Computed values

r2SCAN meta-GGA run on ZrSiC2 (space group P3m1) (remark: doubtful) finished: orientationally averaged effective hole mass (harmonic average) = 2.864 m₀
DFT-LDA run on trigonal Al₃P₂As (space group P3m1, trigonal), +2.25% [112̄0]/[11̄00] shear strain finished: orientationally averaged effective hole mass (harmonic average) = 0.329 m₀, total energy per atom referenced to zero strain = 1.686 meV/atom, shearing stress = 1.157 GPa
DFT-LDA run on YIn4N5 (space group I4/m), +1.5% biaxial strain in the (001) plane finished: orientationally averaged effective hole mass (harmonic average) = 0.544 m₀
r2SCAN meta-GGA run on SrCaTi2O6 (space group P4mm), +2.4% biaxial strain in the (001) plane (remark: doubtful) finished: orientationally averaged effective hole mass (harmonic average) = 1.216 m₀, total energy per atom referenced to zero strain = 14.28 meV/atom, half-trace of the in-plane stress tensor (compression negative) = 8.436 GPa
revPBE+D3 run on sinoite (Si₂N₂O), 20 GPa finished: orientationally averaged effective hole mass (harmonic average) = 1.305 m₀
DFT (PBEsol) run on orthorhombic ordered Sc₀.₈In₀.₂N (space group Immm, orthorhombic), (100)-plane biaxial strain: +0.75% finished: orientationally averaged effective hole mass (harmonic average) = 0.452 m₀, total energy per atom referenced to zero strain = 1.685 meV/atom, half-trace of the in-plane stress tensor (compression negative) = 3.352 GPa
DFT-LDA run on orthorhombic ordered Sc₀.₇₅In₀.₂₅N (space group Cmmm, orthorhombic), +1% uniaxial strain parallel to [001] finished: orientationally averaged effective hole mass (harmonic average) = 0.398 m₀
DFT (PBE) run on trigonal InNO₄ (space group P3₂21, trigonal), -2% uniaxial strain parallel to [112̄0] (remark: doubtful) finished: orientationally averaged effective hole mass (harmonic average) = 7.090 m₀
DFT (PBEsol) run on rhombohedral ordered Mg₀.₂Zn₀.₈S (space group R3m, rhombohedral) finished: orientationally averaged effective hole mass (harmonic average) = 0.464 m₀
LAK run on beta-CsCl (remark: doubtful) finished: orientationally averaged effective hole mass (harmonic average) = 2.006 m₀
r2SCAN meta-GGA run on AlB2N3 (space group Cmc21), +1.6% biaxial strain in the (010) plane finished: orientationally averaged effective hole mass (harmonic average) = 0.991 m₀, total energy per atom referenced to zero strain = 6.152 meV/atom, half-trace of the in-plane stress tensor (compression negative) = 8.786 GPa
vdW-DF run on trigonal Sn₃GeS₄Se₄ (space group P3̄m1, trigonal) (remark: doubtful: the gap is so narrow that the bands may be inverted) finished: orientationally averaged effective hole mass (harmonic average) = 0.674 m₀
DFT (PBE) run on K2AgFeF6 (space group Fm-3m) (remark: not the ground state; doubtful) finished: orientationally averaged effective hole mass (harmonic average) = 1.171 m₀
BLYP run on cubic Ba₂ZnTeO₆ (space group Fm3̄m, cubic), (001)-plane biaxial strain: +2% (remark: doubtful) finished: orientationally averaged effective hole mass (harmonic average) = 1.260 m₀
MS2 run on trigonal ordered AlP₀.₅Sb₀.₅ (space group P3m1, trigonal), -1.5% uniaxial strain parallel to [112̄0] finished: orientationally averaged effective hole mass (harmonic average) = 0.294 m₀
r2SCAN meta-GGA run on CsPt2Se3 (space group R-3m) finished: orientationally averaged effective hole mass (harmonic average) = 1.294 m₀
r2SCAN+D3(BJ) run on cubic Rb₂AgSbCl₆, (111)-plane biaxial strain: +1.2% finished: orientationally averaged effective hole mass (harmonic average) = 0.392 m₀
PBE+D3(BJ) run on rhombohedral Ca₂MgZn₃O₆ (space group R3, rhombohedral), (0001)-plane biaxial strain: -1% finished: orientationally averaged effective hole mass (harmonic average) = 2.177 m₀
DFT (PBEsol) run on orthorhombic MgInAlO₄ (space group Imma, orthorhombic), -2% uniaxial strain parallel to [001] finished: orientationally averaged effective hole mass (harmonic average) = 1.341 m₀, total energy per atom referenced to zero strain = 2.142 meV/atom, uniaxial normal stress (compression negative) = -2.896 GPa
DFT-LDA run on cubic Ba₂BiNbO₆ (space group Fm3̄m, cubic) finished: orientationally averaged effective hole mass (harmonic average) = 0.343 m₀
DFT (PBE) run on Ca2WMoO8 (space group C2), +0.5% biaxial strain in the (010) plane finished: orientationally averaged effective hole mass (harmonic average) = 3.663 m₀, total energy per atom referenced to zero strain = 0.222 meV/atom, half-trace of the in-plane stress tensor (compression negative) = 0.620 GPa
PW91 run on trigonal Sc₂InGaO₆ (space group P3̄m1, trigonal), (0001)-plane biaxial strain: -1.6% finished: orientationally averaged effective hole mass (harmonic average) = 0.767 m₀
r2SCAN meta-GGA run on low quartz (SiO₂), 1.5 GPa (remark: doubtful) finished: orientationally averaged effective hole mass (harmonic average) = 3.143 m₀
r2SCAN meta-GGA run on Pb2TiZrO6 (space group Amm2) finished: orientationally averaged effective hole mass (harmonic average) = 0.573 m₀